Calculated properties

Q: What does DFT-PBE give for the (112̄0) facet of NiMgO₂ [R3̄m] (film 6.0 angstroms in thickness)?
A: The total magnetic moment per atom is 0.5 μB per atom.

Q: What does DFT-PBE give for Co₂Fe [I4/mmm]?
A: The total magnetic moment per atom is 1.9 μB per atom.

Task: estimate the mBJ result for ordered Mg₀.₅Cd₀.₅Cr₂Se₄ [F4̄3m].
Answer: total magnetic moment per atom 0.9 μB per atom

Q: What does DFT (r2SCAN) give for CrAuS₂ [R3̄m]?
A: The total magnetic moment per atom is 0.8 μB per atom.

Task: estimate the DFT-PBE result for the (1 0 0) facet of VTiO₄ [I4̄m2] (film 3.8 angstroms in thickness).
Answer: total magnetic moment per atom 0.1 μB per atom

Task: estimate the DFT-PBEsol result for the (0 0 1) facet of gadolinium dodecaboride [Fm3̄m] (film 11.2 angstroms in thickness).
Answer: total magnetic moment per atom 0.5 μB per atom

Q: What does WC give for the (100) surface of LaMnRuSi2 [I-4m2] (4.1 Å film)?
A: The total magnetic moment per atom is 0.7 μB per atom.

Q: What does DFT-PBEsol give for corundum V2O3 [R-3c]?
A: The total magnetic moment per atom is 0.4 μB per atom.

Task: estimate the DFT (r2SCAN) result for the (1 0 1) facet of Co₂CaAs₂ [I4/mmm] (film 11.2 angstroms in thickness).
Answer: total magnetic moment per atom 0.3 μB per atom

Task: estimate the DFT-PBE result for RuRh3Ni2 [C2/m].
Answer: total magnetic moment per atom 0.1 μB per atom

Q: What does hybrid DFT (HSE06) give for SnRuBa₂O₆ [Fm3̄m]?
A: The total magnetic moment per atom is 0.2 μB per atom.

Task: estimate the DFT (r2SCAN) result for the (1 1 0) facet of gupeiite (triiron silicide) (film 9.9 angstroms in thickness).
Answer: total magnetic moment per atom 1.8 μB per atom